With r2SCAN+rVV10, we obtain for monoclinic NaBi₃S₅ [C2/c, no. 15] a total (electronic + ionic) dielectric constant of 70.7.

With r2SCAN+U, we obtain for monoclinic tungsten(VI) oxide [P2₁/c, no. 14] a total (electronic + ionic) dielectric constant of 77.7. When it is measured, the static permittivity is 300.

With DFT (r2SCAN), we obtain for triclinic Ti₃Po₂O₁₀ [P1, no. 1] a total (electronic + ionic) dielectric constant of 61.9.

With r2SCAN+rVV10, we obtain for monoclinic CsSn₂I₅ [C2/m, no. 12] a total (electronic + ionic) dielectric constant of 36.1.

With r2SCANh, we obtain for monoclinic BaTiOF₄ [C2, no. 5] a total (electronic + ionic) dielectric constant of 9.5.

With HSE06+D3, we obtain for tetragonal Cu₂ZnTiTe₄ [I4̄2m, no. 121] a total (electronic + ionic) dielectric constant of 13.3.

Calculations on orthorhombic K₂NaSbSe₂S₂ [Fmm2, no. 42] with r2SCAN+rVV10 yield a total (electronic + ionic) dielectric constant of 7.7.

Calculations on trigonal MgBe₃GeN₄ [P3m1, no. 156] with DFT (r2SCAN) yield a total (electronic + ionic) dielectric constant of 11.9.

With HSE06+D3, we obtain for RhTeI [R3m] a total (electronic + ionic) dielectric constant of 13.0.

Calculations on orthorhombic NaCd₂AlTe₄ [Pmn2₁, no. 31] with r2SCAN+rVV10 yield a total (electronic + ionic) dielectric constant of 8.9.

Calculations on RbAgCu2Cl4 [I222] with HSEsol yield a total (electronic + ionic) dielectric constant of 6.1.

With DFT (r2SCAN), we obtain for orthorhombic CaGeN₂ [Pca2₁, no. 29] a total (electronic + ionic) dielectric constant of 13.2.

Calculations on Zn2AlO2N [Cmc21] with r2SCANh yield a total (electronic + ionic) dielectric constant of 8.5.

With DFT (r2SCAN), we obtain for KIO3 [R3c] a total (electronic + ionic) dielectric constant of 9.3. In experiments on KIO3 (P1), the static permittivity is 16.9 (at 2 MHz).

Calculations on rhombohedral SrThP₂ [R3̄m, no. 166] with r2SCAN+rVV10 yield a total (electronic + ionic) dielectric constant of 26.8.

Calculations on CsYO2 [P63/mmc] with r2SCAN0 yield a total (electronic + ionic) dielectric constant of 14.6.